DFT results

Task: estimate the r²SCAN and HSE06 result for orthorhombic Cs2AgF4 (Cmce).
Answer: band center of the strongest IR absorption 365 cm^-1, intensity of the strongest IR band 320 km/mol, ΣI_IR 1145 km/mol and maximum polar LO phonon wavenumber 440 cm^-1

Task: estimate the r²SCAN result for Mg3CdS4 (P-43m).
Answer: stiffness coefficient c11 74.6 GPa, stiffness coefficient c12 52.8 GPa and stiffness coefficient c44 30.0 GPa

Task: estimate the r²SCAN result for orthorhombic La3Pd4Ge4 (Immm).
Answer: relative increase in electrical resistivity with temperature at 300 K 0.34 % per K, resistivity ρ at T = 77 K 17 micro-ohm cm, 8 nm wire resistivity at 300 K along the best of three axes 74 micro-ohm cm, current-weighted average electron MFP ⟨ℓ⟩ at 300 K 2.6 nm, Drude lifetime τ_D at T = 300 K 5.0 fs and κ_el at 300 K from the Wiedemann–Franz relation 8.8 W m⁻¹ K⁻¹

Task: estimate the r²SCAN result for cubic AgCr2Se4 (Fd-3m).
Answer: theoretical bandgap energy 0.00 eV

Task: estimate the r²SCAN result for orthorhombic SrLaAl3O7 (Cmm2) (at 600 K).
Answer: third- to second-order force ratio F_3/F_2 in percent at classical thermal displacements 21, percentage contribution of four-phonon processes to the scattering of heat-carrying phonons 19 and off-diagonal contribution to lattice thermal conductivity in percent 39

Q: What does r²SCAN with spin–orbit coupling give for trigonal CaAlSiH (P3m1) (remark: The undoped crystal's own electrons and holes change the coefficient by 10 μV/K or more up to 10¹⁸ per cm³ at 600 K and up to 10¹⁹ at 900 K, and the second set's often at heavier doping and lower temperature too. Those values, of which some even have their sign reversed, hang on the gap, and on giving electrons and holes the same relaxation time. r2SCAN usually makes a gap too narrow. HSE06 gives these bands a gap of 0.89 eV)?
A: The intrinsic Seebeck coefficient at 600 K is -186 μV K⁻¹ and the intrinsic Seebeck coefficient at 900 K is -160 μV K⁻¹.

Q: What does r²SCAN give for H-LaBO3 (P2_1/m) (remark: without LO-TO splitting)?
A: The highest phonon wavenumber at q = 0 (without LO–TO splitting) is 1273 cm^-1.

Q: What does r²SCAN give for B1 AlN?
A: The single-axis rms displacement u_rms (Al, 298 K) is 0.053 Å and the single-axis rms displacement u_rms (N, 298 K) is 0.053 Å.